DFT results

When TlAgTe (P4/nmm) is calculated with WC (remark: doubtful: it includes the strain energy of another functional's geometry), the E − E(Pnma) is 4.78 meV/atom.